formula; system; theory; remark; result
Ge(110) surface with each topmost Ge atom bonded to one H atom; "etch step (*Ge)(*GeH)GeF2 + HF(g) + HF(g) → (*GeH)GeF3 + *GeH + HF(g) (HF breaking the Ge-Ge back bond, with a second HF as the proton's relay; once the site has reacted with 1 HF), 1.36 nm² supercell"; r2SCAN+rVV10; not checked against measurements; "coadsorption energy E_coads of both reactant molecules (negative = bound) -0.95 eV; overall reaction energy (isolated reactants to isolated products) -0.56 eV; final-state energy relative to the separated reactants (products still adsorbed) -0.93 eV; desorption energy of the gas-phase product 0.38 eV"
(101) surface of α-cristobalite SiO₂ with a single-silanol density of 4.9 nm⁻²; etch step (*O)SiF2(CH3) + HF(g) + H2O(g) → *OH + H2O(g) + SiF3(CH3)(g) (HF breaking the last Si-O back bond, with H2O as the proton's relay), 1.63 nm² supercell; HSE06-D3(BJ)//r2SCAN+rVV10; not checked against measurements; "coadsorption energy E_coads of both reactant molecules (negative = bound) -1.37 eV; overall reaction energy (isolated reactants to isolated products) 0.06 eV; final-state energy relative to the separated reactants (products still adsorbed) -0.97 eV; ΔE for desorbing both volatile reaction products 1.03 eV"
amorphous Si3N4 with 4.3 NH2 and 4.3 NH per nm²; etch step (*N)3Si(NH2) + HF(g) + HF(g) → (*N)2SiF(NH2) + *NH + HF(g) (HF breaking the Si-N back bond, with a second HF as the proton's relay), four-coordinate silicon site, initial bond distances to nitrogen 1.73, 1.73, 1.79 and 1.79 Å, 1.16 nm² cell; HSE06-D3(BJ)//r2SCAN+rVV10; "not checked against measurements; a proton is already shared or passed in the adsorbed state; one patch of a glass that a learned potential made; one site of one small amorphous model; the surface is metastable, as it has a lower form"; coadsorption energy of the two molecules before reaction (negative = bound) -1.75 eV